LAK on r2SCAN geometries predicts that an O atom (bonded to 1 In, 1 Ga and 2 Zn; to 1 In, 1 Ga and 1 Zn without the defect; 3.97 Å from the defect) at an O vacancy holding two H (charge 0; as one H on metal and a hydroxyl; the missing O was bonded to 3 In; nearest metals In at 2.0 Å, In at 2.2 Å, In at 2.3 Å, Zn at 3.0 Å and In at 3.2 Å) in glassy InGaZnO4 (remark: such values missed their lab check; a learned potential made the glass; includes a lasting rearrangement of the glass) has an electric quadrupole coupling constant C_Q of the O-17 nucleus of 3.77 MHz.
HSE06 predicts that a vacancy of In next to interstitial H in zinc-blende InP in F-43m (charge -1, spin 1/2, about Cs symmetry, nucleus: P with 3 In at 2.51 to 2.53 Å, 4.04 Å from the atom with the most spin, mean of 2 alike) (remark: the isotropic part lacks core polarization) has a weakest principal phosphorus-31 hyperfine coupling of 50.2 MHz, a ³¹P A-tensor principal component of second-largest magnitude of 50.7 MHz and a largest-magnitude principal value of the ³¹P hyperfine tensor of 69.8 MHz.
r2SCAN+rVV10 on rev-vdW-DF2 geometries gives an ordered monolayer of the amine C10H6F17N (R-NH2 → RNH2*, R = 1H,1H,2H,2H-perfluorodecyl) on (111) face of bare silver (molecules packed at 2.78 per nm², 1 to a cell) (remark: this kind of calculation missed its lab check; such changes were mostly too negative) an overlayer-induced change in work function ΔW of -0.94 eV.
BEEF-vdW on rev-vdW-DF2 geometries predicts that an ordered monolayer of the carboxylic acid C13H26O2 (R-COOH → RCOO* + ½ H2, R = dodecyl) on unpassivated θ-TaN(0001), Ta-terminated (remark: this kind of calculation missed its lab check; at one density or more, a carboxylate has bent over, and binds through its carbon too) has a surface coverage that minimizes the energy per molecule (out of 3.84, 4.48 and 5.38) of 3.84 molecules/nm².
PBEsol (partly with r2SCAN force constants) + T-matrix predicts that silicon vacancies in diamond cubic Si in #227 (defect charge of +2) (remark: not checked against measurements; the change in the bonds probably reaches beyond the atoms calculated; from a small supercell, whose images affect the defect strongly; a lower structure may have been missed; this charge state may not be the stable one; rough, as an atom is too loosely held to be harmonic; sensitive to a small gap between the defect's levels) has a lowest phonon scattering resonance frequency (sharp or broad) from phase-shift analysis of 1.9 THz.
RPBE predicts that a Re adatom on Cu(100) (adsorbed without reacting with the surface) (remark: the same calculation in r2SCAN+rVV10 missed its lab check) has an atomic binding energy to the surface, referenced to the atom in vacuum (positive if bound) of 2.68 eV.
r²SCAN gives SiC (polytype 4H, P63mc) with 7.6×10²⁰ cm⁻³ of Pb impurities at 1.56% occupancy of the Si sublattice (ordered array of neutral impurities on hexagonal (h) sites, 4 nearest-neighbor C, pure host's r2SCAN lattice, local symmetry 3m, spin-orbit coupling neglected) (remark: not checked against measurements; another form is close in energy, and other methods may prefer it) a conduction-band velocity normalised to the undoped value, after correction for supercell folding, at the energy to which one electron per dopant would fill the band of 1.01, a fraction of spectral weight remaining in the unfolded conduction band at the one-electron-per-dopant filling level of 96 %, a contribution of lead orbitals to the conduction band at the hypothetical Fermi surface for one electron per dopant of 1.0 % and a site-projected conduction-band weight (replaced atom, before doping, at the level reached with one electron per dopant) of 1.2 %.
r2SCAN+rVV10 predicts that layered-hexagonal AlN (constrained flat) with O at a 6.25% anion-site fraction and cation vacancies at a 2.08% cation-site fraction for charge balance (clamped to the wurtzite phase's (0001) plane at +1% biaxial strain, Al47N45O3 cell) (remark: the same calculation in HSE06 missed its lab check) has a calculated bandgap energy (counting any defect levels) of 4.25 eV.
r²SCAN predicts that diffusion of interstitial Br in sphalerite (ZnS) (path: the lowest for long-range travel, charge +1) (remark: not checked against measurements) has an E_m(ΔV/V_0 = -1.5%, hydrostatic strain) of 0.837 eV, an E_m(ΔV/V_0 = +1.5%, hydrostatic strain) of 0.860 eV, an E_m at -2% biaxial (001) in-plane strain, most favourable orientation of 0.812 eV, an E_m at +2% biaxial (001) in-plane strain, most favourable orientation of 0.876 eV, a migration energy at -1% strain under uniaxial stress along [110], most favorable orientation of 0.869 eV and a migration energy at +1% strain under uniaxial stress along [110], most favorable orientation of 0.876 eV.
r2SCAN+rVV10 gives the reaction HCl(g) → HCl(surface, split or whole) on tetragonal SrTiO3(001) (TiO2 termination), clean at the outset, carrying 14.9 adsorbed HCl per nm² (surface unit cell of 1.21 nm²) (remark: not checked against measurements; a rebuilt layer, which a real surface needn't reach) an average ΔE of reaction over the coverage range from zero to the present coverage of -1.03 eV and a mean energy of reaction for raising the coverage from 9.9 per nm² to this value of -0.52 eV.
r2SCAN+rVV10 predicts that the reaction O-H* + Mg(EtCp)2 → O-Mg(EtCp)* + EtCpH (first ligand exchange) on SiO2(101) (α-cristobalite, 4.9 single silanols/nm²) (1.63 nm² surface cell) (remark: a ligand has slipped in that state) has a zero-point energy correction to the adsorption energy before reaction of -0.01 eV.
r²SCAN gives an La atom dissolved interstitially in amorphous MgAl2O4 (cell average, taking the minimum-energy configuration from each cell) (remark: not checked against measurements; a learned potential made the glass; charge or spin leaves the guest in some cells; a charge between them is left out, as it didn't stay on the guest) a charge-state transition level (3+/1+) referenced to the VBM of 3.36 eV.
r2SCAN on r2SCAN+rVV10 geometries predicts that the reaction As-As + HF → As-F + H-As of one molecule with one As-As bond in As2Se3 with an amorphous structure (at a representative 2.51 Å bond whose attacked As binds 2 Se and 1 As and whose leaving As binds 2 Se and 1 As at 94° and 101° to the bond) (remark: barely checked against measurements; a learned potential made the glass; probably about 0.2 eV too low, to judge by coupled cluster on molecules; the highest of 3 saddles; a higher saddle may lie on the way) has a relative TS energy ΔE_TS (w.r.t. the gas-phase reactant and guest-free glass) of 1.62 eV and a reaction barrier measured from the molecule's most stable state beside the bond of 1.78 eV.
PBEsol at r2SCAN's lattice predicts that a Si substitutional on Zr (SiZr) in monoclinic ZrO2 in #14 (charge -1, C1 symmetry, local vibrational mode: the highest of 2, mainly a stretch of O-Si) (remark: its lab check passed, but had no case like this) has a harmonic vibrational frequency of 818 1/cm.
LAK on r2SCAN geometries predicts that an O atom (bonded to 4 In; 3.16 Å from the defect) at an O vacancy (charge 0; the missing O was bonded to 3 In and 1 Ga; nearest metals Ga at 1.6 Å, In at 2.0 Å, In at 2.3 Å, In at 2.7 Å and Ga at 3.4 Å) in amorphous In-Ga oxide (In:Ga = 3:1) (remark: such values missed their lab check; a learned potential made the glass; it may ionize in a larger cell) has an electric quadrupole coupling constant C_Q of the O-17 nucleus of -2.48 MHz.
PBEsol on r2SCAN+rVV10 geometries predicts that a ferroelectric o-phase (Pca21) Hf0.5Zr0.5O2 (001) layer between two grounded Ti-terminated TiN (111) contacts (8 cation planes thick, ordered alloy, rock-salt TiN strained to fit the film, abrupt single-domain model, polarization counted from cubic fluorite, with Ru in place of the metal of the electrode's first plane at its top interface, at the top electrode) (remark: the same calculation in r2SCAN+rVV10 missed its lab check; includes any change in the interface's bonding) has a switching-induced shift of the electron injection barrier (P away from minus toward the electrode) of -1.24 eV.
rev-vdW-DF2 on r2SCAN+rVV10 geometries predicts that single Nb atom on freestanding 1T-PtS2 monolayer with two S vacancies at nearest sites on opposite faces (remark: the same calculation in r2SCAN+rVV10 missed its lab check; may not be converged; the empty opening is metastable) has a transition-state energy relative to the isolated atom, for passage through the sheet of -5.77 eV.
rev-vdW-DF2 predicts that cyclo[CH(SiCl2)CHCHCHCH] adsorbed on Si-terminated Mo5Si3(110) has a d_min(Si–Mo), adsorbate Si to surface Mo of 2.48 Å, a d_min(Cl–Mo), adsorbate Cl to surface Mo of 2.68 Å, a d_min(C–Si), adsorbate C to surface Si of 1.94 Å, a maximum Cl–Si bond distance in the adsorbate of 2.20 Å, an intra-adsorbate Si–C bond length of 1.93 Å and a d_max(C-C) within the adsorbate of 1.57 Å.
ωB97M-V/SMD//B3LYP-D4 gives the aqueous oxidation of the Ge-H bond of Ge(SiH3)3-H (a cluster model of SiGe) by H2O2 with HF (3 further explicit waters, etchant at 1 mol/L, its parts already together, one-step oxidation) (remark: this method missed its lab check; B3LYP-D4 and ωB97M-V disagree, so the saddle may be misplaced; probably too high, as this functional overestimates saddles with a long O-O bond; ωB97M-V's barriers for Ge and SiGe are far above those from measured etch rates) a ΔE‡_elec(gas) contribution to ΔG‡ (25 °C) of 106.9 kJ/mol, an implicit solvation contribution to the free energy barrier at 25 °C of -0.5 kJ/mol, a ZPE contribution to ΔG‡ at 25 °C of -9.8 kJ/mol, a thermal enthalpy term in the activation free energy at 25 °C of 2.6 kJ/mol and an entropy correction (-TΔS) to the Gibbs activation energy at 25 °C of 47.2 kJ/mol.
r2SCAN+rVV10 gives a surface O atom (bonded to 3 Hf, and to Zr of the adsorbate; 0.9 Å below the adsorbate-free surface's top heavy atom) beside the adsorbed product of the step ZrCl4 → ZrCl3* + Cl* on pristine (-111) facet of m-HfO2 (coverage = 0.76/nm2) (remark: the product may have lower forms) a min. O-Hf bond distance of 2.17 Å, an O-Hf bond length (max) of 2.24 Å and an O(surface)-Zr(adsorbate) bond distance of 2.22 Å.
LDA + Kubo-Greenwood on PBEsol geometries predicts that a random distribution of Pt on the Ru sublattice of hexagonal Ru in #194 (3.1 defects per 100 lattice sites, static lattice, directionally averaged) has a ρ_res of 3.2 μΩ·cm and a specific residual resistivity of the defects ρ_0/c of 1.0 μΩ cm per % of sites.
r2SCAN+rVV10 predicts that the band of the Si-H stretch of SiH bonded to three Ge (one mode per cell) at the reacting site before the step Si-H* + Hf(NEtMe)4 → Si-Hf(NEtMe)3* + HNEtMe on (2×1)-reconstructed Si0.5Ge0.5(100) surface with each dimer atom capped by a single H (1.2 nm² supercell) (remark: one random arrangement of the alloy) has a harmonic frequency of 2160 1/cm, a Morse-corrected vibrational frequency of 2078 1/cm and a harmonic band position after H → D exchange of 1554 1/cm.
LC-ωPBE-D3(BJ)/SMD//B3LYP-D4 with no outer waters predicts that the aqueous-phase ligand exchange [VO(H2O)5]²⁺ + H2PO4⁻ → [VO(H2PO4)(H2O)4]⁺ + H2O (ligand, in any protonation state: phosphate) (remark: the same calculation in ωB97M-V/SMD missed its lab check; the method's mean absolute error on like measurements is 10.4 log units) has a decadic logarithm of the complexation constant at 25 °C of 9.3.
harmonic transition-state theory on optB88-vdW//rev-vdW-DF2 gives the bond-breaking step (CH3)3CNH2* → (CH3)3CNH* + hydrogen adatom on molybdenum (110) with a preadsorbed CH2CHCHCH2 density of 1.8 nm⁻² (1.12 nm² surface supercell) (remark: the same calculation in rev-vdW-DF2 missed its lab check on clean surfaces' barriers; the layer has a lower arrangement that the search missed; any barrier to entering the layer is left out; may be too fast, as any rise to the separated fragments isn't counted) a log10 of the reactive sticking coefficient at 300 °C, neglecting site blocking by the layer of 0.0.
TASK gives V_O + N near the interface of amorphous HfO2 on single-layer MoS2 (within non-crystalline HfO2, 1.1 Å from interface no. 1) (remark: one site in one model; the defect moves or rebonds away from this site; the same calculation in HSE06 missed its lab check) a (+3/+1) charge transition level above the VBM of monolayer MoS2 of 0.10 eV.
r²SCAN gives an O vacancy with added H near the interface of SiO2 on Si0.75Ge0.25(001) strained to Si (5.6 Å into the amorphous SiO2 from interface 1) (remark: one site in one model; one charge is only metastable; a lower electronic state wasn't relaxed; the same calculation in HSE06 missed its lab check) a (0/-1) charge transition level above the VBM of Si0.75Ge0.25 of 1.22 eV.
HSE06 + transition-state theory with a kT/h prefactor predicts that missing O atom near the interface of amorphous Hf0.5Zr0.5O2 with amorphous SiO2 (2.7 Å into the amorphous Hf0.5Zr0.5O2 from interface 1, total charge +1, reaction: H in the O vacancy → the vacancy + H on a nearby anion) (remark: one path at one site in one model; not checked against measurements) has a log10 of the ZPE-corrected forward rate constant in s⁻¹ at 125 °C of -25.9, a log10 of the ZPE-corrected forward rate constant in s⁻¹ at 400 °C of -9.8, a log10(k_reverse [s⁻¹]) at 125 °C, incl. ZPE of 10.1 and a log10(k_reverse [s⁻¹]) at 400 °C, incl. ZPE of 11.5.
RPBE ΔSCF on r2SCAN+rVV10 geometries gives a surface Ti atom (bonded to 5 N, and to C of the adsorbate; 0.1 Å above the adsorbate-free surface's top heavy atom) beside intact adsorbed CH3 on clean TiN(100) (coverage = 0.86/nm2) (remark: its lab check passed, but had no case like this) a titanium 2p3/2 core-electron binding energy shift (ΔCEBE) from the same level in the substrate of 0.30 eV.
r2SCAN with half a core hole predicts that an O atom (neighbours In at 2.00 Å (which has 4 O), In at 2.12 Å (6 O), In at 2.16 Å (6 O); 2.0 Å from the defect) at an O vacancy (charge +2; the missing O was bonded to 3 In and 1 Zn; nearest metals In at 2.0 Å, Zn at 2.4 Å, In at 2.5 Å, In at 2.6 Å and Zn at 3.2 Å) in non-crystalline In-Zn oxide of metal composition In:Zn = 2:1 (broadening width 1 eV, energies corrected to reproduce the experimental peak in ZnO) (remark: such values missed their lab check; a learned potential made the glass) has an O K-edge XANES onset energy at σ = 0.25 Mb of 530.86 eV, a spectral centroid E_c of the oxygen K-edge absorption in the range 528 to 548 eV of 538.26 eV, an energy of the 1st of 4 peaks in the oxygen K-edge X-ray absorption spectrum of 533.8 eV, an O K-edge XAS peak position (peak 2 of 4) of 536.3 eV, an energy of the 3rd of 4 peaks in the O K-edge XAS spectrum of 538.7 eV and a position of the 4th of 4 absorption peaks at the O K edge of 546.0 eV.
optB88-vdW//rev-vdW-DF2 gives the reaction TiI4* → TiI3* + I* on Al-terminated γ-TiAl(110) precovered with 8.8 CH3 per nm² (1.37 nm² cell) (remark: the same calculation in rev-vdW-DF2 missed its lab check on clean surfaces' barriers; the layer has a lower arrangement that the search missed; the surface itself rearranges; counts from the reactant's rearranged layer; the search may have missed a lower arrangement of the layer; may include a further rebuilding of the surface; the layer is metastable; it binds differently on the clean surface; DFT didn't follow the whole path; the clean surface's value is doubtful) a ΔΔE_TS (covered − clean, each vs. gas phase) of 0.54 eV.
HSE06-D3(BJ) on r2SCAN+rVV10 geometries gives monolayer SnS2 supported by a polar CuBiP2S6 monolayer (√3×√3 on 1×1, 30° twist, polar layer lattice-matched by strain, its polarization P directed away from SnS2, contact at its Cu-free surface) (remark: not checked against measurements) an out-of-plane electrostatic potential difference Δφ, vacuum above minus below of -0.320 V.
HSE06 gives the P–As complex (PN–AsN) in α-GaN (charge-state-specific ground-state geometry) (remark: not checked against measurements) a defect level E(+2/+1) − E_v, hydrostatic strain with ΔV/V₀ = -1.5% of 1.025 eV, a defect level E(+2/+1) − E_v, hydrostatic strain with ΔV/V₀ = +1.5% of 0.985 eV, a Fermi level above E_V at which the stable charge state changes between +2 and +1, with -2% biaxial strain in the (001) plane of 1.114 eV, a Fermi level above E_V at which the stable charge state changes between +2 and +1, with +2% biaxial strain in the (001) plane of 0.788 eV, a thermodynamic transition level (+2/+1) relative to the valence band maximum, uniaxial stress along [100] giving -1% strain, energetically preferred orientation of 1.066 eV and a thermodynamic transition level (+2/+1) relative to the valence band maximum, uniaxial stress along [100] giving +1% strain, energetically preferred orientation of 0.992 eV.